DFT results

r²SCAN gives Tl2Ba2GeSe5 (I4/mcm) a volumetric mass density of 6.20 g/cm³, a decomposition energy ΔEd (compound minus competing phases) of 67 meV per atom and a cohesive energy (E_coh) of 3.66 eV atom⁻¹.
r²SCAN+rVV10 predicts that CuAu3Te4 (C2/m) has a volumetric mass density of 10.32 g/cm³, a decomposition energy ΔEd (compound minus competing phases) of 169 meV per atom, a cohesive energy (E_coh) of 3.11 eV atom⁻¹ and a N(EF) of 0.49 per eV per atom.
r²SCAN gives Nb3In6Si (P2/m) a volumetric mass density of 7.79 g/cm³, a decomposition energy ΔEd (compound minus competing phases) of 111 meV per atom, a cohesive energy (E_coh) of 3.98 eV atom⁻¹ and a N(EF) of 0.42 per eV per atom.
r²SCAN gives BaV2Sb2 (P-1) a volumetric mass density of 5.92 g/cm³, a decomposition energy ΔEd (compound minus competing phases) of 70 meV per atom, a cohesive energy (E_coh) of 3.89 eV atom⁻¹ and a N(EF) of 0.41 per eV per atom.